Calculated properties

Formula	Space group	Case	Functional	Remark	Surface energy σ [J/m²]
ScZr2NbFe8	P-4m2	(211) surface	r2SCAN+rVV10	-	2.69
CoS2	Pa-3	(110) surface	r²SCAN	-	0.93
CoMn2Br6(123)	Pnnm, orthorhombic	-	r2SCAN+rVV10	-	0.28
LiAlH4(102)	Pnc2, orthorhombic	-	r²SCAN	-	0.53
Ba3Fe2O8(201)	C2/m, monoclinic	-	r²SCAN	-	0.53
CdCr3S4(010)	Pmn21, orthorhombic	-	r²SCAN	-	0.26
Zr9CoPd8CuPb9(310)	I-4m2, tetragonal	-	r²SCAN	-	1.50
AgCuFeAlTe4	Pmm2	(013) surface	r2SCAN+rVV10	may be polar	0.45
Nb2V4InSn	Amm2	(001) surface	r²SCAN	-	1.59
CuCr2S3Br	R-3m	(01-12) surface	r2SCAN+rVV10	may be polar	0.88
Mn4Co4Ni(0001)	P-3m1, trigonal	-	r²SCAN	-	1.90
MnFe8	I4/mmm	(301) surface	r²SCAN	-	2.36
NaTaNb2N4(001)	Pmma, orthorhombic	-	r²SCAN	-	1.70
low-pressure Mg3BN3(11-20)	-	-	r²SCAN	-	1.20
Nd2MgTiO6(10-1)	P21/c, monoclinic	-	r²SCAN	-	1.48
SrAlC2	R-3m	(01-12) surface	r²SCAN	-	0.77